Computed values

With GGA-PBEsol, we obtain for the (1 0 0) Ag2HgSiSe4 surface (I-42m, no. 121) (thickness t = 11.7 Å) a surface energy σ of 0.4 J/m².

Calculations on the (10-10) Cs3ClBr2 surface (P-3m1, no. 164) (thickness t = 13.0 Å) with GGA-PBEsol yield a surface energy σ of 0.3 J/m².

With r2SCAN+rVV10, we obtain for the (0 0 1) NiCu2Sn4 surface (C2/m, no. 12) (thickness t = 10.3 Å) a surface energy σ of 0.9 J/m².

Calculations on the (10-10) Ir5Pd surface (P-3m1, no. 164) (thickness t = 4.7 Å) with PET-OMAD-S (machine-learned potential) yield a surface energy σ of 2.9 J/m².